At the r2SCAN level, cubic MnRh<sub>2</sub>Se<sub>4</sub> in No. 227 shows a manganese phonon band centre of 166 cm⁻¹, a rhodium phonon band centre of 189 cm⁻¹ and a selenium phonon band centre of 174 cm⁻¹.
At the r²SCAN+rVV10 level, monoclinic Ba<sub>2</sub>Zn<sub>2</sub>As<sub>3</sub> in No. 12 shows a barium phonon band centre of 91 cm⁻¹, a zinc phonon band centre of 125 cm⁻¹ and an arsenic phonon band centre of 143 cm⁻¹.
According to r²SCAN+rVV10, monoclinic Mn<sub>2</sub>TeS<sub>6</sub> in No. 12 has an arithmetic mean of the phonon frequencies of 220 cm⁻¹, a Debye temperature from the first moment of the phonon density of states of 423 K, a maximum phonon gap of 0 cm⁻¹, a ZPVE of 41.0 meV atom⁻¹ and a constant-volume specific heat (Cv, 298 K) of 0.470 kJ/(kg K).
According to r²SCAN+rVV10, monoclinic Sb<sub>2</sub>Se<sub>3</sub> in No. 14 has an antimony phonon band centre of 111 cm⁻¹ and a selenium phonon band centre of 127 cm⁻¹.
At the r²SCAN+U level, triclinic CaLa<sub>2</sub>FeO<sub>6</sub> in No. 2 shows a calcium phonon band centre of 285 cm⁻¹, a lanthanum phonon band centre of 120 cm⁻¹, an iron phonon band centre of 350 cm⁻¹ and an oxygen phonon band centre of 383 cm⁻¹.
At the r2SCAN level, HfPN3 in C2/c shows a hafnium phonon band centre of 146 cm⁻¹, a phosphorus phonon band centre of 562 cm⁻¹ and a nitrogen phonon band centre of 615 cm⁻¹.
At the r2SCAN level, rhombohedral Ba<sub>3</sub>Y(BO<sub>3</sub>)<sub>3</sub> in No. 148 shows a barium phonon band centre of 103 cm⁻¹, an yttrium phonon band centre of 189 cm⁻¹, a boron phonon band centre of 888 cm⁻¹ and an oxygen phonon band centre of 444 cm⁻¹.
According to r2SCAN, cubic HfW<sub>2</sub>O<sub>8</sub> in No. 198 has a hafnium phonon band centre of 160 cm⁻¹, a tungsten phonon band centre of 208 cm⁻¹ and an oxygen phonon band centre of 449 cm⁻¹.
At the r2SCAN level, trigonal Sc<sub>3</sub>N<sub>2</sub> in No. 164 shows a scandium phonon band centre of 262 cm⁻¹ and a nitrogen phonon band centre of 465 cm⁻¹.
According to r2SCAN, Ti6O in P-31c has a titanium phonon band centre of 224 cm⁻¹ and an oxygen phonon band centre of 455 cm⁻¹.
At the r²SCAN+rVV10 level, CaAl2Si2-type BaCd<sub>2</sub>As<sub>2</sub> shows a barium phonon band centre of 89 cm⁻¹, a cadmium phonon band centre of 94 cm⁻¹ and an arsenic phonon band centre of 145 cm⁻¹.
At the r2SCAN level, AgBi2RuO8 in Cmmm shows an arithmetic mean of the phonon frequencies of 299 cm⁻¹, a Debye temperature from the first moment of the phonon density of states of 574 K, a maximum phonon gap of 47 cm⁻¹, a ZPVE of 55.7 meV atom⁻¹ and a constant-volume specific heat (Cv, 298 K) of 0.325 kJ/(kg K).
According to r²SCAN+rVV10, Ruddlesden-Popper Ba<sub>3</sub>Zr<sub>2</sub>S<sub>7</sub> in No. 136 has a barium phonon band centre of 74 cm⁻¹, a zirconium phonon band centre of 165 cm⁻¹ and a sulfur phonon band centre of 206 cm⁻¹.
At the r²SCAN+rVV10 level, monoclinic Ba<sub>2</sub>CaIn<sub>2</sub>As<sub>4</sub> in No. 12 shows a barium phonon band centre of 77 cm⁻¹, a calcium phonon band centre of 164 cm⁻¹, an indium phonon band centre of 116 cm⁻¹ and an arsenic phonon band centre of 136 cm⁻¹.
According to r²SCAN+rVV10, triclinic AuSb<sub>2</sub>F<sub>12</sub> in No. 2 has a gold phonon band centre of 104 cm⁻¹, an antimony phonon band centre of 238 cm⁻¹ and a fluorine phonon band centre of 321 cm⁻¹.
According to r2SCAN, monoclinic SrB<sub>2</sub>O<sub>4</sub> in No. 14 has a strontium phonon band centre of 142 cm⁻¹, a boron phonon band centre of 844 cm⁻¹ and an oxygen phonon band centre of 565 cm⁻¹.
At the r²SCAN+rVV10 level, orthorhombic YAlC in No. 63 shows an yttrium phonon band centre of 176 cm⁻¹, an aluminum phonon band centre of 293 cm⁻¹ and a carbon phonon band centre of 499 cm⁻¹.
At the r2SCAN level, triclinic RbScHBP<sub>2</sub>O<sub>9</sub> in No. 2 shows a rubidium phonon band centre of 88 cm⁻¹, a scandium phonon band centre of 290 cm⁻¹, a hydrogen phonon band centre of 1666 cm⁻¹, a boron phonon band centre of 843 cm⁻¹, a phosphorus phonon band centre of 653 cm⁻¹ and an oxygen phonon band centre of 529 cm⁻¹.
According to r²SCAN+rVV10, trigonal BaSrAg<sub>2</sub>As<sub>2</sub> in No. 164 has an arithmetic mean of the phonon frequencies of 109 cm⁻¹, a Debye temperature from the first moment of the phonon density of states of 210 K, a maximum phonon gap of 0 cm⁻¹, a ZPVE of 20.3 meV atom⁻¹ and a constant-volume specific heat (Cv, 298 K) of 0.247 kJ/(kg K).
At the r²SCAN+rVV10 level, AgScSnSe4 in Imma shows an arithmetic mean of the phonon frequencies of 138 cm⁻¹, a Debye temperature from the first moment of the phonon density of states of 264 K, a maximum phonon gap of 0 cm⁻¹, a ZPVE of 25.6 meV atom⁻¹ and a constant-volume specific heat (Cv, 298 K) of 0.284 kJ/(kg K).
At the r2SCAN level, TaAs2 in C2/m shows a tantalum phonon band centre of 155 cm⁻¹ and an arsenic phonon band centre of 194 cm⁻¹.
According to r²SCAN+U, orthorhombic AgMnPdO<sub>4</sub> in No. 74 has a silver phonon band centre of 101 cm⁻¹, a manganese phonon band centre of 259 cm⁻¹, a palladium phonon band centre of 252 cm⁻¹ and an oxygen phonon band centre of 441 cm⁻¹.
According to r2SCAN, CeHf3O8 in P1 has a cerium phonon band centre of 173 cm⁻¹, a hafnium phonon band centre of 157 cm⁻¹ and an oxygen phonon band centre of 436 cm⁻¹.
At the r2SCAN level, monoclinic PbGe(PO<sub>4</sub>)<sub>2</sub> in No. 15 shows a lead phonon band centre of 65 cm⁻¹, a germanium phonon band centre of 286 cm⁻¹, a phosphorus phonon band centre of 648 cm⁻¹ and an oxygen phonon band centre of 524 cm⁻¹.
According to r²SCAN+rVV10, monoclinic NiN<sub>2</sub>Se<sub>2</sub> in No. 12 has an arithmetic mean of the phonon frequencies of 300 cm⁻¹, a Debye temperature from the first moment of the phonon density of states of 575 K, a maximum phonon gap of 2086 cm⁻¹, a ZPVE of 55.7 meV atom⁻¹ and a constant-volume specific heat (Cv, 298 K) of 0.450 kJ/(kg K).
According to r²SCAN+U, trigonal AgCoIrF<sub>6</sub> in No. 163 has a silver phonon band centre of 87 cm⁻¹, a cobalt phonon band centre of 210 cm⁻¹, an iridium phonon band centre of 172 cm⁻¹ and a fluorine phonon band centre of 313 cm⁻¹.
At the r2SCAN level, Ca3Cu2Zn2P4 in P-3m1 shows a calcium phonon band centre of 178 cm⁻¹, a copper phonon band centre of 150 cm⁻¹, a zinc phonon band centre of 137 cm⁻¹ and a phosphorus phonon band centre of 265 cm⁻¹.
At the r²SCAN+rVV10 level, Cs2MnSe2 in Ibam shows a cesium phonon band centre of 58 cm⁻¹, a manganese phonon band centre of 164 cm⁻¹ and a selenium phonon band centre of 115 cm⁻¹.
At the r2SCAN level, Ca2PbSi3O9 in P-1 shows a calcium phonon band centre of 210 cm⁻¹, a lead phonon band centre of 78 cm⁻¹, a silicon phonon band centre of 583 cm⁻¹ and an oxygen phonon band centre of 488 cm⁻¹.
At the r2SCAN level, orthorhombic Sc<sub>3</sub>GaO<sub>6</sub> in No. 36 shows a scandium phonon band centre of 277 cm⁻¹, a gallium phonon band centre of 253 cm⁻¹ and an oxygen phonon band centre of 448 cm⁻¹.
According to r2SCAN, monoclinic Sc<sub>2</sub>Se<sub>2</sub>S in No. 12 has a scandium phonon band centre of 201 cm⁻¹, a selenium phonon band centre of 144 cm⁻¹ and a sulfur phonon band centre of 237 cm⁻¹.
At the r2SCAN level, monoclinic KLiSi<sub>2</sub>O<sub>5</sub> in No. 4 shows a potassium phonon band centre of 106 cm⁻¹, a lithium phonon band centre of 447 cm⁻¹, a silicon phonon band centre of 594 cm⁻¹ and an oxygen phonon band centre of 509 cm⁻¹.